monoclinic HfO2, complex of a tungsten atom occupying a hafnium lattice site and interstitial hydrogen, net spin moment: 1 μB for charge 0, 2 μB for charge -1 by DD-r²SCAN (remark: the host also self-traps holes; such values missed their lab check) -> emission linewidth at 0 K for hole capture by the -1 charge state 0.53 eV
Ge, complex of substitutional arsenic and substitutional phosphorus, spin state with total moment 1 μB for defect charge +1 and 0 μB for defect charge 0, metastable form of the defect at charge 0 by DD-r²SCAN (remark: the pair isn't bound at some charges; such values missed their lab check) -> emission linewidth at 0 K for electron capture by the +1 charge state 0.08 eV, emission linewidth at 0 K for hole capture by the 0 charge state 0.12 eV